Au$_3$V (P4/nmm), (100) facet, 6.2 Å slab; LDA (remark: doubtful: it includes the strain energy of another functional's geometry); specific surface energy: 1.86 J/m^2
Ga$_2$V$_3$TaC$_2$ (P3m1); r²SCAN; formation energy from the elements: -0.59 eV atom⁻¹
FeRuSrO$_6$ (P312); r2SCAN+rVV10 (remark: doubtful: the gap is so narrow that the bands may be inverted); electron effective mass m*: 3.17 m_0
La2Zn4InGa (Pmm2); r²SCAN; calculated density: 7.021 g cm⁻³; mean nearest-neighbor separation: 2.766 angstrom; mean In–neighbor distance (4 nearest neighbors): 2.834 angstrom; mean Ga–neighbor distance (4 nearest neighbors): 2.700 angstrom